Computed values

Substitutional Se in diamond cubic Si in Fd-3m, cubic (charge +1, spin 1/2, about Td symmetry, nucleus: Si with 4 Si at 2.36 Å, 5.83 Å from the atom with the most spin, mean of 12 alike) was studied in r2SCAN on HSE06 geometries, where its net spin on the atom (in its Voronoi cell) equals 0.006 electrons.